DFT results

H-terminated Si(110) with every top Si atom bearing one H, relative to amorphous SiO₂ carrying 4.1 OH per nm², initial uptake of tricarbonyl(trimethylenemethane)ruthenium with no inhibitor, partial pressure of the precursor: 10 Pa by transition-state theory on optB88-vdW//r2SCAN+rVV10 (no better than guessing on published processes) (remark: r2SCAN+rVV10 missed its lab check on sticking probabilities; first steps on ideal surfaces, not a film's selectivity; one patch of a glass that a learned potential made; the limits are for a further step that takes 1 s or no time; the reference surface relaxed to a lower form; the slab has a lower form; this approach missed its lab check on selectivity) → lower bound of log₁₀(rA/rB) with A = H-terminated Si(110) and B = SiO₂ at 250 °C -11.3, lower bound of log₁₀(rA/rB) with A = H-terminated Si(110) and B = SiO₂ at 350 °C -9.1, upper limit of the uptake-rate contrast in decades, H-terminated Si(110) over SiO₂, at 250 °C -9.0, upper limit of the uptake-rate contrast in decades, H-terminated Si(110) over SiO₂, at 350 °C -5.2